According to r2SCAN, CuNiZn₂ [P4/mmm, tetragonal] has an average DOS within approximately ±0.2 eV of the Fermi level of 0.384 states/eV per atom and an average Fermi velocity of 6.975 10⁵ m/s.
At the r2SCAN level, Cd5Se4Te [R3m] shows an electron band mass of 0.09 mₑ.
According to MN12-SX, CaO₂ [Pna2₁, orthorhombic] has a calculated energy band gap of 6.12 eV.
At the HSE06 level, Si₇C [Amm2, orthorhombic] shows an atomic volume of 17.4 Å^3/atom.